Calculated properties

Calculations on Ge2C3Si3 [P3m1] with SevenNet-0 (machine-learned potential) (remark: doubtful: the cell and its end members may not have kept one structure) yield a ΔE_mix vs. P3m1 Ge5Si3 and P3m1 C5Si3 of 51.48 meV atom⁻¹.